At the scalar-relativistic ωB97M-V level, an isolated pair of neutral Na and Rb atoms (lowest electronic state found, relative to the separate atoms) (remark: not checked against measurements) shows an interatomic potential energy U(r) at r = 0.2 Å of 7811.3 eV, an interatomic potential energy U(r) at r = 0.25 Å of 4909.2 eV, an interatomic potential energy U(r) at r = 0.3 Å of 3215.9 eV, an interatomic potential energy U(r) at r = 0.35 Å of 2190.7 eV, an interatomic potential energy U(r) at r = 0.4 Å of 1551.4 eV and an interatomic potential energy U(r) at r = 0.45 Å of 1138.7 eV.
At the CCSD(T)//ωB97M-V level, the gas-phase reaction GeH3Br → GeH2 + HBr (remark: not checked against measurements; the saddle lies below the separated products) shows an enthalpy of activation, ΔH‡, at T = 298 K for one step of 212.7 kJ/mol.
According to B3LYP-D4/C-PCM with no outer waters, the water-solvated [Cr(HO2)3(H2O)3] complex (octahedral, quartet, ligand bound by 3 O, protonated at O ×3; ligand, in any protonation state: peroxide) has a shortest chromium–ligand oxygen bond distance of 1.927 angstrom, a longest bond length from Cr to the ligand's O of 1.932 Å, a shortest Cr–OH2 bond length of 2.093 angstrom and a longest Cr–OH2 bond length of 2.099 angstrom.
At the r2SCAN+SOC + Boltzmann transport with a constant mean free path level, Ti2TlC MAX phase (r2SCAN structure) (remark: not checked against measurements) shows a transverse orbital magnetoresistance Δρ/ρ at Bλ = 100 T nm (averaged over three axes) of 2.1 %, a transverse orbital magnetoresistance Δρ/ρ at Bλ = 1000 T nm (averaged over three axes) of 67 %, an orbital LMR at B × MFP = 100 T nm (mean of three axes) of 0.17 % and an orbital LMR at B × MFP = 1000 T nm (mean of three axes) of 3.9 %.
At the PBEsol in Quantum ESPRESSO on r2SCAN+rVV10 geometries level, a shorted AlN thin-film capacitor (wurtzite structure, (0001) orientation) with ZrB2(0001) electrodes terminated by zirconium (8 cation planes thick, AlB2-type ZrB2 strained to fit the film, abrupt single-domain model) (remark: the same calculation in HSE06 missed its lab check) shows a Φn (P pointing away from the interface) of 0.33 eV, an electron barrier Φe at the interface with positive bound polarization charge of 2.39 eV, a φBp at the interface where P points from the electrode into the film of 3.93 eV and a hole SBH at the interface on the head side of the polarization vector of 1.87 eV.
According to DFT-HSE06, O_i in a-In-Ga-Zn-O (In:Ga:Zn = 3:1:2) (at a site where it rests at charge 0 as a peroxide ion, with O bonded to Ga at 1.92 Å, Zn at 1.98 Å, and O bonded to Ga at 2.02 Å, Ga at 2.09 Å) (remark: a learned potential made the glass; not checked against measurements, and a related check on crystals missed; a single hole may be bound too weakly; one site in one model) has an effective two-electron correlation energy (U_eff) of -1.61 eV.
At the optB88-vdW//rev-vdW-DF2 level, the reaction Mo(PF3)6* → Mo(PF3)5* + PF3* on Si-terminated hexagonal MoSi2(10-11) (remark: the same calculation in rev-vdW-DF2 missed its lab check) shows an activation barrier relative to the adsorbed reactant of 1.27 eV and a transition-state energy referenced to the vapour-phase reactant of 0.55 eV.
According to DFT-PBEsol, O-doped Σ13 (510)[001] symmetric tilt grain boundary in bcc Mo (one solute atom per 0.76 nm²) (remark: the same calculation in r2SCAN missed its lab check) has a min E_seg vs. interstitial solute in bulk Mo (E_seg < 0: segregation favored) of -2.52 eV.